Computed values

Cd₄SSeTe₂ (#156) (+0.75% equibiaxial strain in (0001)) was studied in WC, where its volume per atom equals 30.4 A^3/atom.